1. V(110) surface: PBEsol d-band centre of top-layer V relative to the Fermi level 0.76 eV